Calculated properties

| formula | space group | case | method | remark | result |
|---|---|---|---|---|---|
| third transition state in the aqueous oxidation of the Si-H bond of Si(GeH3)(SiH3)(OH)-H (a cluster model of SiGe) by peracetic acid | - | 3 further explicit waters, etchant at 1 mol/L, multistep oxidation; at this point: H-O forms, Si-H breaks, O-O breaks and 3 H transfers | ωB97M-V/SMD//B3LYP-D4 | - | Si-H Wiberg bond order (bond to the leaving group) 0.59; partial charge on the central Si from IAO population analysis 0.82 e; IAO charge on the leaving H -0.16 e |
| dissociative electron ionisation of an isolated CFCl2Br molecule into CFCl2⁺, atomic bromine and 2 outgoing electrons | - | - | PBE0-D3(BJ)//ωB97X-D3(BJ) | - | minimum energy thermochemically required for the reaction at 0 K 10.65 eV |
| fluorinated m-ZrO2(-111) with 18.0 F/nm² | - | ligand transfer F* + Hacac → acac* + HF, which hands acac to a top Zr atom (originally bonded to 5 F and 3 O), simulation cell with a 1.33 nm² cross-section parallel to the surface | r2SCAN+rVV10 | the starting site has a lower form; the surface is metastable, as it has a lower form | oxygen-zirconium distance in the transition-state geometry, for the bond that forms 2.42 Å; hydrogen-fluorine distance in the transition-state geometry, for the bond that forms 0.93 Å; hydrogen-oxygen distance in the transition-state geometry, for the bond that breaks 2.22 Å; lower bound on the imaginary frequency of the transition state 412 cm⁻¹ |
| intermediate in the aqueous cleavage of the Si-H bond of Si(GeH3)F2-H (a cluster model of SiGe) by HF | - | 3 further explicit waters, etchant at 1 mol/L, associative path; at this point: adduct | ωB97M-V/SMD//B3LYP-D4 | - | Si-H Wiberg bond order (bond to the leaving group) 0.87; partial charge on the central Si from IAO population analysis 1.39 e; IAO charge on the leaving H -0.21 e |
| Ru(CH2CHCHCH2)(CO)3/Ru(0001) adsorption system | - | - | RPBE//rev-vdW-DF2 | the same calculation in rev-vdW-DF2 missed its lab check | adsorbate binding energy (negative = attractive) -1.61 eV; E_f (vs. Ru(s), CH4(g), H2O(g), H2(g)) 9.18 eV |
| In7Pt3 | Im-3m, cubic | r2SCAN lattice parameters and atomic positions | r2SCAN + SOC | - | ballistic conductance per unit area across the (001) plane 0.356 ×10¹⁵ S/m²; ballistic conductance per unit area across the (110) plane 0.336 ×10¹⁵ S/m²; ballistic conductance per unit area across the (111) plane 0.338 ×10¹⁵ S/m² |
| (0001)-oriented α-quartz (SiO2) with surface fluorine at an areal density of 9.7 atoms/nm² | - | etch step (*O)2SiF2 + CHF3(g) → (*O)SiF3 + *OCHF2 (CHF3 breaking the Si-O back bond), computational cell spanning 1.44 nm² in the surface plane | transition-state theory on r2SCAN+rVV10 | this method missed its lab check on barriers | log base 10 of the number of barrier crossings per second per open site from the gas at 25 °C and 1 Torr -44.6; log base 10 of the number of barrier crossings per second per open site from the gas at 250 °C and 1 Torr -25.1; log base 10 of the number of barrier crossings per second per open site from the gas at 600 °C and 1 Torr -14.6; log10 of the rate constant in s⁻¹ for passage from the adsorbed state through the TS at 25 °C -37.4; log10 of the rate constant in s⁻¹ for passage from the adsorbed state through the TS at 250 °C -16.7 |
| second transition state in the aqueous cleavage of the Si-H bond of Si(OSiH3)(SiH3)2-H (a cluster model of silicon's native oxide) by F⁻ | - | 3 further explicit waters, etchant at 1 mol/L, associative path; at this point: Si-H breaks and H transfer | B3LYP-D4/C-PCM | - | Si–H(leaving group) distance 2.152 Å; magnitude of the imaginary wavenumber 259 cm⁻¹ |